Simulation summary

SnMoO4 [I41md]
functional: SCAN
theoretical band gap: 0.00 eV

Fe12KSb3Sn3 [P-62m]
functional: DFT-r2SCAN
theoretical band gap: 0.00 eV

O13Sb4W2 [P1]
functional: r2SCANh
theoretical band gap: 2.54 eV

HLa3N4Th2 [Immm]
functional: DFT-r2SCAN
theoretical band gap: 0.00 eV

Cl6LuTm [C2]
functional: DFT-HSE06
remark: 4f levels left out
theoretical band gap: 6.42 eV

chalcopyrite CGSe
functional: DD-r2SCANH with spin-orbit coupling
theoretical band gap: 1.20 eV
experiment: band gap 1.68 eV (bulk)

diboron trioxide (B2O3) [R-3]
functional: DFT-HSE06
theoretical band gap: 6.40 eV
experiment: B2O3 (amorphous): optical gap 7.2 eV

BaO6Pa2 [P-31m]
functional: DD-r2SCANH with spin-orbit coupling
theoretical band gap: 6.23 eV

In2(TeO3)3 [P63/m]
functional: DFT-HSE06
theoretical band gap: 4.76 eV

Ca7Cu16NiO32 [P2]
functional: HSEsol
theoretical band gap: 2.20 eV

Mg3O14Zn11 [R3]
functional: DFT-HSE06
theoretical band gap: 3.37 eV

Ge7Hf6Se7 [P4/nmm]
functional: r2SCAN+rVV10
theoretical band gap: 0.00 eV